DFT results

formula  space group  system  functional  remark  result  experiment
antipolar Pbca ZrO₂ (210) slab in vacuum (8 cation layers)  -  Miller indices referred to a 10.1 × 5.3 × 5.1 Å cell, 6 H₂O adsorbed per 74 Å² surface cell on each side  PBEsol on r2SCAN+rVV10 geometries  the same calculation in r2SCAN+rVV10 missed its lab check  surface energy σ (mean of both faces, relative to the crystal and free H2O at 0 K) -0.38 J m-2; total-energy change on adsorption per H₂O added to the pristine slab (negative if stabilizing) -1.455 eV  -
substrate-free film of 2 cation layers cut parallel to (100) from crystalline SnO₂ of the α-PbO₂ structure type (Pbcn)  -  Miller indices referred to a 4.7 × 5.7 × 5.2 Å cell, clean surface  HSE06 on r2SCAN+rVV10 geometries  not checked against measurements  surface energy σ (mean of both faces) 1.69 J m-2; energy above the bulk P42/mnm rutile phase 1641.9 meV per cation; ΔE_bulk of the parent crystal vs. rutile (P42/mnm) 59.1 meV per cation; magnitude of the vacuum-level offset between the two faces 0.00 eV  -
freestanding (111)-oriented nonpolar Pbcn Hf₀.₅Zr₀.₅O₂ thin film with a thickness of 2 cation layers  -  clean slab, Hf and Zr on alternating planes, indexed to a 4.9 × 5.7 × 5.2 Å bulk cell  LDA on r2SCAN+rVV10 geometries  not checked against measurements; it may have no barrier to the lower form; only metastable  surface energy σ (mean of both faces) 1.47 J m-2; magnitude of the vacuum-level offset between the two faces 0.20 eV  -
W(501)  Im3̄m, no. 229  vicinal to (100), no surface reconstruction  LDA on rescaled PBEsol geometries  not checked against measurements  surface energy σ 4.30 J m-2  W (Im-3m): mean surface energy 2.9 J/m² (crystal-vapor)
unsupported (100) slab of rutile TiO₂ (space group P42/mnm) containing 6 cation layers  -  2×2 supercell, 5 HF adsorbed on each surface per 54 Å² cell  LDA on r2SCAN+rVV10 geometries  not checked against measurements  surface energy σ (mean of both faces, relative to the crystal and free HF at 0 K) -1.21 J m-2; total-energy change on adsorption per HF added to the pristine slab (negative if stabilizing) -1.542 eV  -
Co(100)  Fm3̄m, no. 225  non-reconstructed  RPBE on rescaled PBEsol geometries  not checked against measurements  surface energy σ 2.19 J m-2  Co (Fm-3m): mean surface energy 2.282 J/m² (high temperature, near melting point)
Ir  Fm3̄m, no. 225  (5 3 1̄) facet, vicinal to (110), no surface reconstruction  r2SCAN+rVV10 on rescaled PBEsol geometries  not checked against measurements  surface energy σ 3.62 J m-2  -
freestanding (111)-oriented cubic fluorite CeO₂ (Fm-3m) film 5 cation layers thick  -  51 Å² surface cell, 3 HF added to each of the top and bottom faces  r2SCAN on r2SCAN+rVV10 geometries  not checked against measurements  surface energy σ (mean of both faces, relative to the crystal and free HF at 0 K) -0.34 J m-2; energy with respect to fluorite-type bulk (Fm-3m) and isolated HF molecules at 0 K -109.7 meV per cation; total-energy change on adsorption per HF added to the pristine slab (negative if stabilizing) -1.260 eV  -
a free-standing (11-20) film of 7 cation layers cut from hexagonal (P-3m1) La2O3  -  indexed on a 3.9 × 3.9 × 6.1 Å cell, bare  PBEsol on r2SCAN+rVV10 geometries  not checked against measurements  surface energy σ (mean of both faces) 1.07 J m-2; energy above bulk hexagonal (P-3m1) 395.7 meV per cation; magnitude of the vacuum-level offset between the two faces 0.01 eV  -
freestanding AlN thin film with (0001) orientation and 2 cation layers derived from the wurtzite structure (P63mc)  -  2×2 supercell, 3 OH⁻ adsorbed on the positive surface and as many H⁺ on the negative surface per 33 Å² cell  one-shot HSE06 on r2SCAN+rVV10 orbitals and geometries  not checked against measurements; it may have no barrier to the lower form; only metastable  surface energy σ (mean of both faces, relative to the crystal and free H2O at 0 K) 0.11 J m-2; energy relative to bulk wurtzite (P63mc) and isolated H₂O at 0 K 57.6 meV per cation  -
antipolar Pbca HfO₂ (010) slab in vacuum (6 cation layers)  -  Miller indices referred to a 10.0 × 5.2 × 5.0 Å cell, 2 HF adsorbed per 50 Å² surface cell on each side  one-shot HSE06 on r2SCAN+rVV10 orbitals and geometries  not checked against measurements  surface energy σ (mean of both faces, relative to the crystal and free HF at 0 K) 0.13 J m-2; E_rel w.r.t. monoclinic P21/c bulk and HF(g) at 0 K 90.7 meV per cation; bulk energy difference ΔE, parent phase minus monoclinic (P21/c) phase 56.9 meV per cation  -
substrate-free film of 4 cation layers cut parallel to (001) from crystalline GeO₂ of the α-PbO₂ structure type (Pbcn)  -  Miller indices referred to a 4.3 × 5.3 × 4.8 Å cell, clean surface  one-shot HSE06 on r2SCAN+rVV10 orbitals and geometries  not checked against measurements  surface energy σ (mean of both faces) 1.21 J m-2; energy above the bulk P42/mnm rutile phase 546.3 meV per cation  -
Ni  Fm-3m  (112) surface, unreconstructed, vicinal to (111)  r2SCAN+rVV10 on rescaled PBEsol geometries  not checked against measurements  surface energy σ 2.80 J m-2  Ni (Fm-3m): mean surface energy 2.385 J/m² (high temperature, printed temperature unit doubtful)
a free-standing (100) film of 6 cation layers cut from θ (C2/m) Al2O3  -  indexed on a 11.8 × 2.9 × 5.6 Å cell, 2×1 cell, with 1 × (3 O replaced by 2 N) on each face per 33 Å² cell  LDA on r2SCAN+rVV10 geometries  not checked against measurements  surface energy σ (mean of both faces, relative to the crystal and free NH3 and H2O at 0 K) 4.60 J m-2; energy above bulk α (corundum, R3̄c) plus free NH₃ and H₂O at 0 K 907.8 meV per cation; polymorph energy difference, parent bulk minus α (corundum, R3̄c) 127.8 meV per cation; formation energy from the clean slab per 2 N substituted for 3 O (NH₃ consumed, H₂O released, negative if exothermic) 7.503 eV; magnitude of the vacuum-level offset between the two faces 0.00 eV  -
unsupported 6-cation-layer slab model of the (101̄0) surface of α-Ga₂O₃ (corundum, R3̄c)  -  Miller indices referred to a 5.0 × 5.0 × 13.4 Å cell, clean surface  r2SCAN on r2SCAN+rVV10 geometries  not checked against measurements; it may have no barrier to the lower form; only metastable  surface energy σ (mean of both faces) 1.74 J m-2; energy with respect to the bulk β phase (space group C2/m) 635.7 meV per cation; magnitude of the vacuum-level offset between the two faces 0.00 eV  -